At the r2SCAN+SOC level, KLaO2 [P63/mmc] shows a valence-band spin splitting Δ$_{v}$ of 0.00 meV, a valence-band spin-splitting strength α$_{v}$ of 0.00 eV Å, a conduction-band spin splitting of 0.00 meV and a conduction-band spin-splitting coefficient α of 0.00 eV Å.

At the r2SCAN+SOC level, C8H6Cd2I4N4 [P21/c] shows a valence-band spin splitting Δ$_{v}$ of 0.00 meV, a valence-band spin-splitting strength α$_{v}$ of 0.00 eV Å, a conduction-band spin splitting of 0.00 meV and a conduction-band spin-splitting coefficient α of 0.00 eV Å.

According to r2SCAN+SOC, SnSbO4 [Cmmm] has a valence-band spin splitting Δ$_{v}$ of 0.00 meV, a valence-band spin-splitting strength α$_{v}$ of 0.00 eV Å, a conduction-band spin splitting of 0.00 meV and a conduction-band spin-splitting coefficient α of 0.00 eV Å.

According to r2SCAN+SOC, NbSbO$_{4}$ [Pnna, #52] has a valence-band spin splitting Δ$_{v}$ of 0.00 meV, a valence-band spin-splitting strength α$_{v}$ of 0.00 eV Å, a conduction-band spin splitting of 0.00 meV and a conduction-band spin-splitting coefficient α of 0.00 eV Å.

At the r2SCAN+SOC level, K$_{3}$VO$_{2}$(SO$_{4}$)$_{2}$ [P2$_{1}$, #4] shows a valence-band spin splitting Δ$_{v}$ of 0.00 meV and a conduction-band spin splitting of 3 meV.

According to r2SCAN+SOC, Fr2LiGaF6 [P-3m1] has a valence-band spin splitting Δ$_{v}$ of 0.00 meV, a valence-band spin-splitting strength α$_{v}$ of 0.00 eV Å, a conduction-band spin splitting of 0.00 meV and a conduction-band spin-splitting coefficient α of 0.00 eV Å.

According to r2SCAN+SOC, SrCaMgBr$_{6}$ [P$\bar{3}$1c, #163] has a valence-band spin splitting Δ$_{v}$ of 0.00 meV, a valence-band spin-splitting strength α$_{v}$ of 0.00 eV Å, a conduction-band spin splitting of 0.00 meV and a conduction-band spin-splitting coefficient α of 0.00 eV Å.

At the r2SCAN+SOC level, LiMgPaS$_{4}$ [Imma, #74] shows a valence-band spin splitting Δ$_{v}$ of 0.00 meV, a valence-band spin-splitting strength α$_{v}$ of 0.00 eV Å, a conduction-band spin splitting of 0.00 meV and a conduction-band spin-splitting coefficient α of 0.00 eV Å.